First-principles data

r²SCAN+rVV10 gives MoCl₅ on clean Ti(0001) (coverage 0.84 per nm², intact) (remark: the slab's magnetism is unchecked; the slab's magnetism is probably much exaggerated; at best metastable, as a reacted form is lower in r2SCAN+rVV10) a shortest adsorbate–surface Mo–Ti distance of 2.55 angstrom, a shortest adsorbate–surface Cl–Ti distance of 2.48 angstrom and a largest adsorption-induced change in Mo-Cl bond length of 0.253 angstrom.